DFT (PBEsol) run on BaCu₂GeS₄ in P3₁21, ε_biax = +1.6% in the (0001) plane (remark: doubtful) finished: ⟨ε_∞⟩ = 8.527, static refractive index n(0) averaged over directions = 2.920
SOGGA11 run on Li₂PdO₃ in C2/m finished: ⟨ε_∞⟩ = 6.334, static refractive index n(0) averaged over directions = 2.517
DFT (PBEsol) run on ordered Cd₀.₃₇₅Hg₀.₂₅Zn₀.₃₇₅S in P3m1 (remark: doubtful) finished: ⟨ε_∞⟩ = 7.415, static refractive index n(0) averaged over directions = 2.723
DFT (r2SCAN) run on Mg2CdZnSe3S in Cm finished: ⟨ε_∞⟩ = 5.027, static refractive index n(0) averaged over directions = 2.242
SOGGA run on Ba₂Cd₂O₂SeTe in P3m1 (remark: doubtful) finished: ⟨ε_∞⟩ = 6.072, static refractive index n(0) averaged over directions = 2.464
DFT (PBEsol) run on Li₄CaBi₂ in R-3m, lattice parameters set to Li₄CaSb₂ values (remark: doubtful) finished: ⟨ε_∞⟩ = 11.91, static refractive index n(0) averaged over directions = 3.451
DFT (LDA) run on BeCd₂Se₃ in P3m1 (remark: doubtful) finished: ⟨ε_∞⟩ = 7.837, static refractive index n(0) averaged over directions = 2.800
DFT (r2SCAN) run on SrPb₃S₄ in R-3m (remark: doubtful) finished: ⟨ε_∞⟩ = 9.128, static refractive index n(0) averaged over directions = 3.021
N12 run on defect stannite ZnGa₂Se₄ in I-42m (remark: doubtful) finished: ⟨ε_∞⟩ = 7.475, static refractive index n(0) averaged over directions = 2.734
DFT (PBEsol) run on Cu₃PS₄ in Pmn2₁ (remark: doubtful) finished: ⟨ε_∞⟩ = 10.24, static refractive index n(0) averaged over directions = 3.200
DFT (LDA) run on BiTeF in P6₃mc, ε_biax = +2% in the (0001) plane (remark: doubtful) finished: ⟨ε_∞⟩ = 9.578, static refractive index n(0) averaged over directions = 3.095
DFT (PBEsol) run on ordered Cs₁.₅K₀.₅Mo₀.₅W₀.₅O₄ in P3m1 finished: ⟨ε_∞⟩ = 2.842, static refractive index n(0) averaged over directions = 1.686, n_e − n_o = 0.034